r2SCAN meta-GGA gives Sc occupying an Al site at the coincidence-site-lattice Σ3 (112)[1-10] symmetric tilt boundary in L1_2 Al3Sc (segregation site: Al, 2.4 Å from the GB plane, GB area per antisite atom 1.64 nm²) (remark: not checked against measurements) a bulk-to-segregation-site energy difference for the solute, substitutional in bulk Al3Sc as reference (negative = exothermic segregation) of -0.41 eV.